{"formula": "monoclinic HfO2", "sg": "P21/c", "case": "Mn at the Hf position, net spin 4 μB at charge -1 and 5 μB at charge -2", "xc": "DD-r2SCAN", "remark": "the host also self-traps holes; such values missed their lab check", "vertical emission energy for radiative hole capture at charge state -2 [eV]": 1.72, "vertical valence-band-to-defect transition energy, initial charge -1 [eV]": 4.79}
{"formula": "diamond cubic Si", "sg": "Fd-3m", "case": "C–As complex (C_i–As_Si), net spin 1 μB at charge 0 and 0 μB at charge -1", "xc": "HSE06", "remark": "it has rearranged away from the named sites; such energies were too low in their lab check", "classical (Franck-Condon) emission energy for radiative electron capture at charge 0 [eV]": 0.22, "vertical excitation energy from the defect level to the CBM, initial charge state -1 [eV]": 0.41, "vertical emission energy for radiative hole capture at charge state -1 [eV]": 0.73, "vertical valence-band-to-defect transition energy, initial charge 0 [eV]": 0.92}
{"formula": "low quartz (SiO2)", "case": "Pd at the Si position, net spin 1 μB at charge +1 and 2 μB at charge 0", "xc": "DD-r2SCAN", "remark": "the spin is unsure; a lower state was found; such values missed their lab check", "classical (Franck-Condon) emission energy for radiative electron capture at charge +1 [eV]": 7.51, "vertical excitation energy from the defect level to the CBM, initial charge state 0 [eV]": 9.39, "vertical emission energy for radiative hole capture at charge state 0 [eV]": 1.19, "vertical valence-band-to-defect transition energy, initial charge +1 [eV]": 3.07}
{"formula": "4H-SiC", "case": "Be at the C position, on the quasi-cubic site of C, net spin 1 μB at charge -1 and 0 μB at charge -2", "xc": "HISS", "remark": "the same atoms are lower as another defect; such values missed their lab check", "classical (Franck-Condon) emission energy for radiative electron capture at charge -1 [eV]": 0.66, "vertical excitation energy from the defect level to the CBM, initial charge state -2 [eV]": 1.57, "vertical emission energy for radiative hole capture at charge state -2 [eV]": 2.11, "vertical valence-band-to-defect transition energy, initial charge -1 [eV]": 3.03}
{"formula": "beta-Si3N4", "sg": "P63/m", "case": "C interstitial, net spin 1 μB at charge +3 and 0 μB at charge +2, in a metastable form at charge +2", "xc": "r²SCAN", "remark": "such energies were too low in their lab check", "classical (Franck-Condon) emission energy for radiative electron capture at charge +3 [eV]": 3.40, "vertical valence-band-to-defect transition energy, initial charge +3 [eV]": 1.59}
{"formula": "monoclinic Ga2O3", "case": "As at the O position, on the O site with 3 Ga neighbours at a mean 1.87 Å, net spin 0 μB at charge +1 and 1 μB at charge 0, in a metastable form at charge 0", "xc": "HSE06", "remark": "one charge is never the lowest (negative U); the host also self-traps holes; such energies were too low in their lab check", "vertical emission energy for radiative hole capture at charge state 0 [eV]": 1.93}
{"formula": "wurtzite GaN", "case": "vacancy–Sn complex (V_Ga–Sn_Ga), net spin 2 μB at charge 0 and 1 μB at charge -1", "xc": "r²SCAN", "remark": "such energies were too low in their lab check", "classical (Franck-Condon) emission energy for radiative electron capture at charge 0 [eV]": 0.97, "vertical excitation energy from the defect level to the CBM, initial charge state -1 [eV]": 1.75, "vertical emission energy for radiative hole capture at charge state -1 [eV]": 0.61, "vertical valence-band-to-defect transition energy, initial charge 0 [eV]": 1.40}
{"formula": "ZnGaInO4", "sg": "P2/m", "case": "N at the O position, with its cations ordered, on the O site with 2 Ga + 2 Zn neighbours at a mean 1.99 Å, net spin 2 μB at charge +3 and 1 μB at charge +2", "xc": "r²SCAN", "remark": "one charge is never the lowest (negative U); the spin is unsure; such energies were too low in their lab check", "classical (Franck-Condon) emission energy for radiative electron capture at charge +3 [eV]": 0.26, "vertical valence-band-to-defect transition energy, initial charge +3 [eV]": 1.53}